Simulation summary

crystal	symmetry	theory	remark	E_form [eV per atom]
In2AuSbTe2	I-4m2	PET-OMAD-S (machine-learned potential)	-	-0.12
In3GaAlAs2Sb3	Cm	r2SCAN+rVV10	-	-0.27
PtRuW2	P4/mmm	MS2	doubtful: it includes the strain energy of another functional's geometry	-0.19
Zn2CdMgO4	R3m	r2SCAN+D3(BJ)	-	-1.81
HgZnCd2SSe3	Cm	r2SCAN meta-GGA	-	-0.66
AgCa4	I4/m	r2SCAN meta-GGA	-	-0.10
Mn3SnAs	P-4m2	HSE06 hybrid DFT	-	-0.10
Rh6WMo	P-6m2	rSCAN	doubtful: it includes the strain energy of another functional's geometry	-0.26
AuTa2Zr2	I4/mmm	DFT (PBEsol)	-	-0.23
Ba2CaPbSe4	P2/m	optPBE-vdW	-	-1.75
PbGe	Imm2	PET-OMAD-S (machine-learned potential)	-	0.23
Zn2MgSrH8	Cmmm	r2SCAN meta-GGA	-	-0.07
MgCuIn	F-43m	DFT (PBEsol)	-	-0.06
MgCd2SeTe2	Cm	DFT (PBEsol)	-	-0.60
AlMoTi6C4	P-6m2	HSE06 hybrid DFT	-	-0.78
PdLaTe	P-6m2	r2SCAN+rVV10	-	-1.30
Rb2Mg2SbBi	P4mm	DFT (PBEsol)	-	-0.54
ZnRb2GeS4	I-42m	DFT (PBEsol)	-	-0.89
KB2AsO6	R-3	r2SCAN meta-GGA	-	-2.09
LaPd2Al	R-3m	DFT (PBEsol)	-	-0.85
Ga2ZnSeS3	Cm	r2SCAN+D4	-	-0.90
Sc2H2IBr3	P3m1	SG4	doubtful: it includes the strain energy of another functional's geometry	-1.34
InAu3	P6_3/mmc	PET-MAD-S 1.6 (machine-learned potential)	-	-0.12
AlGaPSb	R3m	DFT (PBEsol)	-	-0.25
HfTi2Sn	Pmmm	DFT-LDA	-	-0.28
SnIrSc	F-43m	r2SCAN meta-GGA	-	-0.79
Mo4W2TaNb	P4/mmm	r2SCAN meta-GGA	-	-0.13
GaAuNi2	P4/mmm	DFT (PBEsol)	-	-0.26
NbTeS4	C2/m	DFT-LDA	-	-0.64
HgNaFrS2	I-4m2	r2SCAN meta-GGA	-	-0.95
SnZrHfC	P-6m2	PET-OMAD-S (machine-learned potential)	-	-0.88
SnSc2Si3O11	P1	r2SCAN+D3(BJ)	-	-2.91